a mean-field microkinetic model on optB88-vdW//rev-vdW-DF2 (worse than guessing on published processes) run on thermal ALD of rhodium films on the (111) surface of rhodium from successive pulses of [Rh(η5-C5H4Et)(CO)2], O2 and CH3OH, doses: 10 Pa for 2 s then 100 Pa for 10 s then 100 Pa for 10 s, with 5 s purges (remark: this model missed its lab check; the model has no sink for the precursor's carbon, so any that stays limits growth; self-limited growth) finished: net Rh growth per cycle (200 °C) = 4.3 atoms/nm², net Rh growth per cycle (300 °C) = 13 atoms/nm², net Rh growth per cycle (400 °C) = 25 atoms/nm²
a mean-field microkinetic model on r2SCAN+rVV10//rev-vdW-DF2 (worse than guessing on published processes) run on thermally activated ALD of RhSi on Si-terminated RhSi(011) (MnP-type cell with b < a < c) with Rh(C5H7O2)3 in the first half-cycle and Si3H8 in the second, doses: 10 Pa for 2 s then 100 Pa for 10 s, with 5 s purges, acac: acetylacetonate (remark: this model missed its lab check; growth from the precursor alone may be false; the model has no sink for the precursor's carbon, so any that stays limits growth; no growth of RhSi, with solid C favoured; that may be false, as this functional puts deposition too far uphill; not yet steady) finished: net Rh growth per cycle (200 °C) = 0.00 atoms/nm², net Si growth per cycle (200 °C) = 0.00 atoms/nm²